Calculated properties

ωB97M-V//ωB97X-D3(BJ) predicts that the gas-phase DEA channel Si(CF₃)F + e⁻ → SiF⁻ + CF₃ (remark: not checked against measurements) has a thermochemical threshold at 0 K of 2.38 eV.

CCSD(T)//ωB97X-D3(BJ) predicts that the gas-phase dissociative ionization e⁻ + BHI → BH + I⁺ + 2 e⁻ (remark: not checked against measurements) has a thermochemical threshold at 0 K of 12.91 eV.

r²SCAN-D4//ωB97X-D3(BJ) gives dissociative electron attachment to gas-phase TiH₂F₂ yielding TiH₂F⁻ + F (remark: not checked against measurements) a thermochemical threshold at 0 K of 5.23 eV.

CCSD(T)//ωB97X-D3(BJ) predicts that the reaction GeHCl₂(g) + e⁻ → GeCl₂(g) + H⁻(g) (remark: not checked against measurements) has a thermochemical threshold at 0 K of 0.57 eV.

PBE0-D3(BJ)//ωB97X-D3(BJ) predicts that the gas-phase dissociative electron attachment e⁻ + AlMe2(NCO) → AlMe2⁻ + NCO (remark: not checked against measurements) has a thermochemical threshold at 0 K of 4.55 eV.

ωB97M-V//ωB97X-D3(BJ) gives the gas-phase dissociative electron attachment e⁻ + W(tBu)F5 → W(tBu)F4 + F⁻ (remark: not checked against measurements) a thermochemical threshold at 0 K of 0.81 eV.

ωB97M-V//ωB97X-D3(BJ) gives the gas-phase dissociative ionization e⁻ + InF3(NHMe2) → InF2(NHMe2) + F⁺ + 2 e⁻ (remark: not checked against measurements) a thermochemical threshold at 0 K of 22.27 eV.

r²SCAN-D4//ωB97X-D3(BJ) predicts that the gas-phase dissociative ionization e⁻ + In(allyl)Me → In(allyl)⁺ + CH3 + 2 e⁻ (remark: not checked against measurements) has a thermochemical threshold at 0 K of 7.60 eV.

PBE0-D3(BJ)//ωB97X-D3(BJ) predicts that the gas-phase dissociative electron attachment e⁻ + SnHMe3 → SnMe3⁻ + H (remark: not checked against measurements) has a thermochemical threshold at 0 K of 1.65 eV.

r²SCAN-D4//ωB97X-D3(BJ) gives the gas-phase dissociative electron attachment e⁻ + AsOBr2 → AsOBr⁻ + Br (remark: not checked against measurements) a thermochemical threshold at 0 K of -0.77 eV.

CCSD(T)//ωB97X-D3(BJ) gives the gas-phase electron-impact dissociative ionization C₂H₅Cl + e⁻ → CH₃⁺ + CH₂Cl + 2e⁻ (parent molecule: chloroethane) a thermochemical threshold at 0 K of 13.57 eV.

ωB97M-V//ωB97X-D3(BJ) predicts that the gas-phase dissociative electron attachment e⁻ + Mo(dmae) → Mo + dmae⁻ (dmae: 2-dimethylaminoethoxo) (remark: not checked against measurements) has a thermochemical threshold at 0 K of 1.56 eV.

ωB97M-V//ωB97X-D3(BJ) gives the polar dissociation of an isolated MnCl(CO)₄ molecule to Mn(CO)₄⁺ and Cl⁻ by electron impact (remark: not checked against measurements; far from the other functionals; a ground state's spin is unsure) a thermochemical threshold at 0 K of 6.92 eV.

B2GP-PLYP-D3(BJ)//ωB97X-D3(BJ) gives the gas-phase dissociative electron attachment e⁻ + WO(OH) → W(OH) + O⁻ (remark: not checked against measurements; a ground state's spin is unsure) a thermochemical threshold at 0 K of 6.44 eV.

CCSD(T)//ωB97X-D3(BJ) predicts that the gas-phase dissociative electron attachment e⁻ + Si(NCO)3 → Si(NCO)2 + NCO⁻ (remark: not checked against measurements) has a thermochemical threshold at 0 K of -0.35 eV.

PBE0-D3(BJ)//ωB97X-D3(BJ) predicts that the gas-phase dissociative ionization e⁻ + Cu(OtBu) → Cu + OtBu⁺ (rearranged) + 2 e⁻ (remark: not checked against measurements) has a thermochemical threshold at 0 K of 8.32 eV.

ωB97M-V//ωB97X-D3(BJ) gives the gas-phase ion-pair formation e⁻ + SiF(OMe)3 → Si(OMe)3⁺ + F⁻ + e⁻ (remark: not checked against measurements) a thermochemical threshold at 0 K of 9.72 eV.

ωB97M-V//ωB97X-D3(BJ) gives dissociative electron ionisation of an isolated CrOCl₄ molecule into CrOCl₃⁺, atomic chlorine and 2 outgoing electrons (remark: not checked against measurements; the double hybrid and the other functionals disagree; spin-contaminated) a thermochemical threshold at 0 K of 10.89 eV.

CCSD(T)//ωB97X-D3(BJ) gives the gas-phase dissociative electron attachment e⁻ + AlCl(OtBu) → AlCl + OtBu⁻ (remark: not checked against measurements) a thermochemical threshold at 0 K of 1.07 eV.

B2GP-PLYP-D3(BJ)//ωB97X-D3(BJ) gives the gas-phase dissociative ionization e⁻ + Co(OMe) → Co⁺ + OCH3 + 2 e⁻ (remark: not checked against measurements; a ground state's spin is unsure) a thermochemical threshold at 0 K of 10.00 eV.

PBE0-D3(BJ)//ωB97X-D3(BJ) gives the gas-phase DI process e⁻ + Al(NH₂)₂ → 2e⁻ + Al(NH₂)⁺ + NH₂ (remark: not checked against measurements) a thermochemical threshold at 0 K of 11.01 eV.

B2GP-PLYP-D3(BJ)//ωB97X-D3(BJ) predicts that dissociative electron ionisation of an isolated IrOCl₂ molecule into IrCl₂⁺, atomic oxygen and 2 outgoing electrons (remark: not checked against measurements) has a thermochemical threshold at 0 K of 14.47 eV.

B2GP-PLYP-D3(BJ)//ωB97X-D3(BJ) predicts that the gas-phase ion-pair formation e⁻ + AlCl2(NHtBu) → AlCl(NHtBu)⁺ (rearranged) + Cl⁻ + e⁻ (remark: not checked against measurements) has a thermochemical threshold at 0 K of 8.08 eV.

B2GP-PLYP-D3(BJ)//ωB97X-D3(BJ) predicts that the gas-phase dissociative electron attachment e⁻ + PH2(NEt2) → PH(NEt2) + H⁻ (remark: not checked against measurements) has a thermochemical threshold at 0 K of 2.49 eV.

B2GP-PLYP-D3(BJ)//ωB97X-D3(BJ) gives the gas-phase dissociative ionization e⁻ + SiMe3(dmae) → SiMe2(dmae)⁺ + CH3 + 2 e⁻ (dmae: 2-dimethylaminoethoxo) (remark: not checked against measurements) a thermochemical threshold at 0 K of 7.60 eV.

r²SCAN-D4//ωB97X-D3(BJ) gives the gas-phase ion-pair formation e⁻ + Zr(OMe)3(SMe) → Zr(OMe)2(SMe)⁺ + OCH3⁻ + e⁻ (remark: not checked against measurements) a thermochemical threshold at 0 K of 9.27 eV.

CCSD(T)//ωB97X-D3(BJ) predicts that the BH(AsH₃) + H⁺ + 2e⁻ channel in the electron ionization of gas-phase BH₂(AsH₃) (remark: not checked against measurements; a ground state's spin is unsure; a species has a lower, rearranged form; the neutral has a lower form) has a thermochemical threshold at 0 K of 17.85 eV.

ωB97M-V//ωB97X-D3(BJ) gives the gas-phase dissociative ionization e⁻ + MoCl4I → MoCl4 + I⁺ + 2 e⁻ (remark: not checked against measurements; includes a large, rough spin-orbit shift) a thermochemical threshold at 0 K of 10.67 eV.

CCSD(T)//ωB97X-D3(BJ) predicts that the gas-phase dissociative electron attachment e⁻ + C5Me5 → C9H12⁻ (SMILES CC1=C(C)C(C)=C(C)[C]1) + CH3 (parent molecule: pentamethylcyclopentadienyl radical) (remark: not checked against measurements) has a thermochemical threshold at 0 K of 3.10 eV.

r²SCAN-D4//ωB97X-D3(BJ) gives the gas-phase dissociative ionization e⁻ + ZrCp(OH) → Zr(OH) + Cp⁺ + 2 e⁻ (remark: not checked against measurements) a thermochemical threshold at 0 K of 12.82 eV.

CCSD(T)//ωB97X-D3(BJ) gives the gas-phase dissociative electron attachment e⁻ + BMe2Br → BMe2 + Br⁻ (remark: not checked against measurements) a thermochemical threshold at 0 K of 1.28 eV.

ωB97M-V//ωB97X-D3(BJ) gives the gas-phase dissociative electron attachment e⁻ + SiHClBr2 → SiClBr2 + H⁻ (remark: not checked against measurements) a thermochemical threshold at 0 K of 3.05 eV.